Compound	Space group	Case	Functional	Remark	Result
tetragonal Y5Pd4In	P4/mmm	-	rev-vdW-DF2	doubtful: it includes the strain energy of another functional's geometry	energy of formation -0.85 eV per atom
4M-YSeF	-	Sb-for-Se substitution (site 4 of 4), substituted fraction x = 1/16	r2SCAN meta-GGA	doubtful	computed widest gap near the Fermi level 1.530 eV
tetragonal MnFe2PtNi2(110)	P4mm	t_film = 5.6 Å	DFT (PBEsol)	not the ground state	net moment 1.92 μB per atom
rhombohedral Al2PAs	R3	Ge-for-Al substitution (site 3 of 4), substituted fraction x = 1/16	DFT (PBEsol)	-	substitution energy 1.24 eV
tetragonal MnAuZn2(100)	I-4m2	t_film = 6.0 Å	r2SCAN meta-GGA	-	surface energy 1.24 J/m²
Zn2SnAs3	Cc	(010) surface, 18.3 Å film	HSE06 hybrid DFT	-	computed band gap 0.00 eV
orthorhombic RbNa2AuO2(100)	Pnnm	t_film = 11.2 Å	r2SCAN+SOC	-	computed smallest direct gap 1.587 eV
monoclinic Cu	C2/m	-	HSE06 hybrid DFT	-	density of states within about 0.4 eV of the Fermi level 0.223 states/eV per atom